Simulation summary

TASK run on substitutional Cu on an Ga site near the amorphous Al2O3/amorphous InGa3Zn2O8 interface, d = 0.4 Å from interface 1 into a-InGa3Zn2O8, local coordination 4 × O (remark: one site in one model; a metastable level in HSE06; the glass itself may hold the carrier) finished: thermodynamic transition level ε(0/-1) relative to the valence band maximum of amorphous InGa3Zn2O8 = 0.96 eV
hybrid DFT (HSE06) run on substitutional Zn on an Hf site near the amorphous HfO2/amorphous InGa3Zn2O8 interface, d = 0.1 Å from interface 1 into a-InGa3Zn2O8, local coordination 6 × O (remark: one site in one model; a metastable level; includes a wider rearrangement of the stack; not converged with the cell's size; its depth differs with its charge; this method missed its lab check) finished: thermodynamic transition level ε(-1/-2) relative to the valence band maximum of amorphous InGa3Zn2O8 = 1.57 eV, trap depth below the conduction band of amorphous InGa3Zn2O8, -1/-2 transition = 1.29 eV, thermodynamic transition level ε(-1/-2) relative to the valence band maximum of amorphous HfO2 = 1.01 eV, trap depth below the conduction band of amorphous HfO2, -1/-2 transition = 4.54 eV